DD-PBE0 on HSE06 geometries run on MgO (magnesium oxide), O self-interstitial, charge -1, spin 1/2, about D3d symmetry, nucleus: Mg with 6 O at 2.11 to 2.17 Å, 2.63 Å from the atom with the most spin, mean of 2 alike (remark: this charge is never the stable one; the isotropic part lacks core polarization) finished: isotropic ²⁵Mg hyperfine coupling a = 0.91 MHz, axial ²⁵Mg hyperfine coupling b (A∥ = a + 2b) = -0.21 MHz